Calculated properties

Calculations on In$_6$Al$_2$Te$_7$S (space group #38) with PBE yield a formation energy of -0.34 eV/atom. Calculations on CrFeN$_2$ (chromium iron nitride) (space group #156) with WC yield a formation energy of -0.33 eV/atom. Calculations on ordered SnS$_{0.5}$Se$_{1.5}$ (space group #6) with MACE-MPA-0+D3(BJ) (machine-learned potential) yield a formation energy of -0.44 eV/atom. With PBEsol, we obtain for Co$_2$Ta$_3$Nb$_3$S$_{12}$ (cobalt tantalum niobium sulfide) (space group #150) a formation energy of -1.12 eV/atom. With PBE+D3(BJ), we obtain for an atomically thin sheet of IrBr$_3$ (iridium bromide) (space group #12) (1 monolayer) a formation energy of -0.41 eV/atom. Experimentally, LaAlO3 (R-3c) has a formation enthalpy of -3588 kJ/mol for La2Al2O6 (298 K). With LDA, we obtain for rhombohedral LaAlO$_3$ (space group #167) a formation energy of -3.79 eV/atom. Calculations on LaCuOTe (space group P4/nmm) with SevenNet-l3i5 (machine-learned potential) yield a formation energy of -1.91 eV/atom. With AM05, we obtain for 2H-BaCoO$_3$ (remark: doubtful: it includes the strain energy of another functional's geometry) a formation energy of -1.96 eV/atom.